Computed values

We ran HSE on the (0001) surface of Ag3In (space group P63/mmc) (9.5 Å film) (remark: doubtful: it includes the strain energy of another functional's geometry) and found that its surface energy is 0.70 J/m^2.
We ran AM05 on the (100) surface of tetragonal MnAg3Se4 (space group I-42m) (film 8.8 angstroms in thickness) (remark: doubtful: it includes the strain energy of another functional's geometry) and found that its surface energy is 0.14 J/m^2.
We ran HSE on the (100) surface of monoclinic Pt4Cu3Al (space group C2/m) (film 7.9 angstroms in thickness) (remark: doubtful: it includes the strain energy of another functional's geometry) and found that its surface energy is 1.87 J/m^2.
When the (10-10) surface of BaPd2Au (space group R-3m) (8.0 Å film) is calculated with GGA-PBEsol, the surface energy is 1.17 J/m^2.